Simulation summary

When hexagonal ZnSrOS (space group No. 186) is calculated with PBEsol, the hole mass (harmonic mean over directions) is 0.560 m_e, the shear modulus (Hill average) is 32.16 GPa, the Young's modulus (Hill average) is 83.66 GPa, the elastic constant C11 is 120.6 GPa and the elastic constant C12 is 54.75 GPa.

We ran PBEsol on ZnBi2TiO6 (space group R3) (remark: doubtful) and found that its hole mass (harmonic mean over directions) is 1.444 m_e.

When monoclinic InAl2B2As5 (space group No. 8) is calculated with PBEsol+D3(BJ) (remark: doubtful: the gap is so narrow that the bands may be inverted), the hole mass (harmonic mean over directions) is 0.294 m_e.

When AuGaSTe (space group Cc) is calculated with r2SCAN, the hole mass (harmonic mean over directions) is 0.550 m_e, the shear modulus (Hill average) is 14.52 GPa, the Young's modulus (Hill average) is 36.89 GPa, the Poisson's ratio (Hill average) is 0.271 and the longitudinal speed of sound in a polycrystal is 2.618 km/s.

We ran HISS+SOC on LiGaSe2 (space group I-42d) and found that its hole mass (harmonic mean over directions) is 0.446 m_e, its shear modulus (Hill average) is 21.01 GPa, its Young's modulus (Hill average) is 54.06 GPa, its elastic constant C11 is 60.92 GPa, its elastic constant C12 is 26.30 GPa and its elastic constant C13 is 36.67 GPa.

When RbLiTa2O6 (space group Pmm2) is calculated with HSE06 (remark: doubtful), the hole mass (harmonic mean over directions) is 1.641 m_e.

When Ga4BAs5 (space group R3m) is calculated with r2SCAN (remark: doubtful: the gap is so narrow that the bands may be inverted), the hole mass (harmonic mean over directions) is 0.110 m_e.

We ran PBEsol on orthorhombic Cs2SeF2BrCl3 (space group No. 42) (remark: doubtful) and found that its hole mass (harmonic mean over directions) is 1.970 m_e.

We ran PBEsol on tetragonal rubidium gold bromide (Rb2AuBr) (space group No. 123) and found that its hole mass (harmonic mean over directions) is 0.382 m_e, its shear modulus (Hill average) is 10.00 GPa, its Young's modulus (Hill average) is 24.96 GPa, its elastic constant C11 is 30.29 GPa and its elastic constant C12 is 9.20 GPa.

We ran HSE06+D3(BJ) on ScIn3O4Cl2Br2 (space group Fmm2) (remark: doubtful) and found that its hole mass (harmonic mean over directions) is 1.265 m_e.

When Li2TeI4Br2 (space group C2) is calculated with r2SCAN+D3(BJ), the hole mass (harmonic mean over directions) is 0.765 m_e, the highest zone-centre vibration of the computed cell is 259.1 cm⁻¹ and the energy of mixing from Li2TeI6 and Li2TeBr6 in the P-31m structure is 7.135 meV/atom.

We ran LDA on orthorhombic ordered In0.5Al0.5Se (space group No. 62) and found that its hole mass (harmonic mean over directions) is 0.620 m_e.

When tetragonal Mg3BN3 (space group No. 123) is calculated with HSE06 (remark: doubtful), the hole mass (harmonic mean over directions) is 0.827 m_e.

When monoclinic YLi2SbTe4 (space group No. 10) is calculated with r2SCAN, the hole mass (harmonic mean over directions) is 0.237 m_e.

When cubic yttrium scandium platinum antimonide (Y3ScPt4Sb4) (space group No. 215) is calculated with PBEsol, the hole mass (harmonic mean over directions) is 0.133 m_e, the shear modulus (Hill average) is 54.62 GPa, the Young's modulus (Hill average) is 141.2 GPa, the highest zone-centre vibration of the computed cell is 232.7 cm⁻¹, the energy of mixing from YPtSb and ScPtSb in the F-43m structure is 6.313 meV/atom and the Poisson's ratio (Hill average) is 0.293.

We ran r2SCAN on Ca3ZnO4 (space group I4/mmm) (remark: doubtful) and found that its hole mass (harmonic mean over directions) is 1.105 m_e.

We ran r2SCAN on rhombohedral Ga4B3As7 (space group No. 160) and found that its hole mass (harmonic mean over directions) is 0.155 m_e.

When Cd2Pb3S3Se2 (space group Imm2) is calculated with vdW-DF-cx, the hole mass (harmonic mean over directions) is 1.684 m_e.

When hexagonal GaBr2I (space group No. 194) is calculated with LDA (remark: doubtful: it relaxed to a cell whose proportions differ from the given one's by over 8%), the hole mass (harmonic mean over directions) is 1.032 m_e, the elastic constant C11 is 13.52 GPa, the elastic constant C12 is 8.68 GPa, the elastic constant C13 is 23.81 GPa and the elastic constant C33 is 82.30 GPa.

We ran r2SCAN+D3(BJ) on monoclinic Au2N2C2SO (space group No. 6) and found that its hole mass (harmonic mean over directions) is 0.922 m_e, its shear modulus (Hill average) is 4.95 GPa, its Young's modulus (Hill average) is 13.48 GPa and its Poisson's ratio (Hill average) is 0.360.

We ran WC on monoclinic CuYTeS (space group No. 8) and found that its hole mass (harmonic mean over directions) is 0.250 m_e.

We ran LDA on monoclinic GaAgP2Se6 (space group No. 5) (remark: doubtful: the gap is so narrow that the bands may be inverted) and found that its hole mass (harmonic mean over directions) is 0.499 m_e.

When monoclinic barium strontium platinum oxide (BaSrPtO3) (space group No. 12) is calculated with PBEsol, the hole mass (harmonic mean over directions) is 1.506 m_e, the shear modulus (Hill average) is 52.01 GPa, the Young's modulus (Hill average) is 134.2 GPa, the Poisson's ratio (Hill average) is 0.291 and the longitudinal speed of sound in a polycrystal is 4.669 km/s.

We ran PBEsol+D3 on tetragonal MgSr2O2ClBr (space group No. 107) and found that its hole mass (harmonic mean over directions) is 1.605 m_e.